DFT (r2SCAN) run on amorphous In-Ga-Zn oxide (In:Ga:Zn = 3:2:1), Ga atom (bonded to 4 O at 1.81 to 1.89 Å), defect-free, quenched sample 8 (remark: such values missed their lab check; a learned potential made the glass) finished: quadrupole coupling C_Q of ⁷¹Ga = 14.3 MHz, field-gradient asymmetry η = 0.89